## RbKTe5 (space group Cm)
MACE-MPA-0 (machine-learned potential) results
remark: without LO-TO splitting
highest zone-center phonon frequency: 140 cm⁻¹

## Cr2Ru3Rh3Cd4 (space group Pmmm)
DFT (PBEsol) results
formation energy: 0.15 eV per atom